Simulation summary

[rev-vdW-DF2] Mo(C6H6)2 adsorbed at 1.2 C6H6 nm⁻² precoverage on the Si-terminated tetragonal MoSi2(112) surface, periodic surface cell of 1.65 square nanometres (remark: an adsorbed state may be short-lived): r_max(Mo–C), adsorbate-internal bonds = 2.33 Å, longest C-C bond length in the adsorbate = 1.43 Å